DFT results

We ran r²SCAN on the (100) Sr2ZnO3 surface in C2/c, monoclinic and found that its surface formation energy is 0.89 J m-2.
When LiNbO3-type ZnSnO3 in R3c (temperature: 300, bands: hse06, carriers: electrons, doping: 19) is calculated with perturbation theory (r²SCAN), the ε_∞ used in AMSET is 4.3.